Simulation summary

HSE gives defect complex V_O + 2 H near the heterointerface of an amorphous HfO2 film on amorphous In2O3 (0.0 Å into the amorphous HfO2 from interface 1) (remark: one site in one model; a lower structure may be missing; the passivant doesn't stay bonded at the defect; a nearby site is lower; a lower state of another sort isn't counted; its depth differs with its charge; not checked against measurements) an EB (bound if positive) relative to 2 separate interstitial H atoms at 5.4 Å in a-HfO2, for EF = E_VBM(a-In2O3) of -0.02 eV, an E_bind (>0 if bound) with respect to 2 separate H_i at 5.4 Å inside a-HfO2, EF at the a-In2O3 mid-gap of -0.02 eV and a binding energy, positive = bound, referenced to 2 separate H interstitial atoms 5.4 Å into the amorphous HfO2, at EF = EC(a-In2O3) of -0.02 eV.